Calculated properties

- CoBO3 [P6322, no. 182]: DFT-r2SCAN average volume per atom 7.9 Å^3/atom
- Y2ZrIr [Pnma, no. 62]: DFT-r2SCAN ρ 7.51 g/cm^3, energy relative to competing phases 92 meV atom⁻¹, energy of cohesion 5.79 eV/atom, N(EF) 1.12 per eV per atom